Computed values

| Compound | Space group | Method | Unscreened plasma energy of free electrons [eV] | Least unscreened plasma energy over polarisations [eV] | Lowest plasmon [eV] | Sunlight absorbed by an opaque piece [%] | Daylight through a 10 nm film [%] | Width of hyperbolic range [eV] |
|---|---|---|---|---|---|---|---|---|
| Ni3InSnS2 | R-3m | r2SCAN | 3.62 | 3.16 | 17.44 | 49 | 37 | 0.00 |